Q: What does optB88-vdW//rev-vdW-DF2 give for the reaction SiBr4* → SiBr3* + Br* on Si-terminated C54-TiSi2(111) (remark: not checked against measurements)?
A: The energy change of the surface reaction, each species adsorbed on its own is -0.99 eV.